We ran PET-OMat-S (machine-learned potential) on NbAu4 (space group I4/m) (-2.4% uniaxial strain along [001]) and found that its strain energy is 1.383 meV/atom and its longitudinal stress in uniaxial tension (+) or compression (−) is -0.840 GPa.
We ran MACE-MPA-0 (machine-learned potential) on Ge₇Si (space group Cm) (+2.25% shear strain between [100] and [010]) and found that its strain energy is 1.263 meV/atom and its τ is 0.783 GPa.
When SnSi₂ (space group I4₁/amd) (-2.25% biaxial strain in the (001) plane) is calculated with DFT-r2SCAN, the strain energy is 10.71 meV/atom and the ⟨σ∥⟩ (tension positive) is -3.202 GPa.
When AgHSe (space group Aem2) (+2% biaxial strain in the (100) plane) is calculated with r²SCAN+D3(BJ), the strain energy is 1.248 meV/atom and the ⟨σ∥⟩ (tension positive) is 0.471 GPa.
We ran DFT-r2SCAN on Cd₄SnGeO₈ (space group C2/m) (+1% biaxial strain in the (010) plane) and found that its strain energy is 1.704 meV/atom and its ⟨σ∥⟩ (tension positive) is 2.056 GPa.
When zincblende ZnS (-1% uniaxial strain along [001]) is calculated with Stillinger-Weber (force field), the strain energy is 0.329 meV/atom and the longitudinal stress in uniaxial tension (+) or compression (−) is -0.533 GPa.
When TiAu₂ (space group I4/mmm) (+2.4% uniaxial strain along [100], other dimensions held) is calculated with MACE-MPA-0 (machine-learned potential), the strain energy is 6.149 meV/atom and the longitudinal stress in uniaxial tension (+) or compression (−) is 4.354 GPa.
We ran mBEEF on Al₆P₃AsSb₂ (space group P3m1) (+1% uniaxial strain along [0001], other dimensions held) and found that its strain energy is 1.134 meV/atom and its longitudinal stress in uniaxial tension (+) or compression (−) is 1.575 GPa.
When Y₂CN₂O₂ (space group P6₃/mmc) (+2.25% uniaxial strain along [0001]) is calculated with DFT-r2SCAN, the strain energy is 4.185 meV/atom and the longitudinal stress in uniaxial tension (+) or compression (−) is 4.288 GPa.
When HfSiO₄ (space group I4₁/amd) (+1% uniaxial strain along [001]) is calculated with SCAN+rVV10, the strain energy is 1.232 meV/atom and the longitudinal stress in uniaxial tension (+) or compression (−) is 3.937 GPa.
When hcp Au (+1% uniaxial strain along [11-20], other dimensions held) is calculated with HSE12s (remark: doubtful: the k-mesh, or the interpolation on it, may be too coarse), the strain energy is 0.668 meV/atom and the longitudinal stress in uniaxial tension (+) or compression (−) is 1.552 GPa.
We ran r²SCAN+rVV10 on SnSi₃ (space group Imm2) (+1.6% uniaxial strain along [001], other dimensions held) and found that its strain energy is 2.828 meV/atom and its longitudinal stress in uniaxial tension (+) or compression (−) is 2.417 GPa.